First-principles data

formula  space group  system  method  remark  result  expt.
Pb8S3SeTe4  R-3m  -  GGA-PBEsol  -  elastic constant C13 39.63 GPa; elastic constant C33 71.40 GPa; elastic constant C44 46.83 GPa; Poisson's ratio (Hill average) 0.262; longitudinal speed of sound in a polycrystal 3.304 km/s; transverse speed of sound in a polycrystal 1.876 km/s  -
MgSi₂  R-3m  -  SevenNet-0 (machine-learned potential)  -  formation energy 0.08 eV per atom  -
Cs₂AuCl  R3m  -  r²SCAN  without LO-TO splitting  highest zone-center phonon frequency 115 cm⁻¹  -
Cu₂Al₃  P-3m1  -  r²SCAN  -  volume 14.5 Å³ per atom  -
CuCd₂GaS₄  I-4  -  GGA-PBEsol  -  lowest optical phonon at the zone centre (negative if imaginary) 60.39 cm⁻¹  -
CaGaH₅  P2₁  -  MACE-MPA-0+D3(BJ) (machine-learned potential)  -  formation energy -0.29 eV per atom  -
tetragonal YNbO₄  -  (001) plane strained biaxially by +2.4%  r²SCAN  -  lattice constant a 5.323 Å; lattice constant c 10.82 Å; density 5.324 g/cm³; mean distance to the nearest neighbour 1.962 Å; shortest distance from Y to its first shell of neighbours 2.368 Å; longest distance from Y to its first shell of neighbours 2.407 Å  unstrained YNbO4 (fergusonite, tetragonal, I41/a): density = 5.7 g/cm³ (natural mineral); unstrained YNbO4 (scheelite, I41/a): a = 5.16, c = 10.91 Å
pyrite-type PbO₂  Pa-3  -  DFT-LDA  -  formation energy -1.22 eV per atom  PbO2 (tetragonal, P42/mnm): formation enthalpy = -277.4 kJ/mol (298 K)